Simulation summary

Q: What does SCAN+rVV10 give for CsKLiBi in R3m?
A: The formation energy per atom is -0.4 eV atom⁻¹.

Task: estimate the HSE result for ordered Sn0.375Si0.625 in No. 160.
Answer: formation energy per atom 0.2 eV atom⁻¹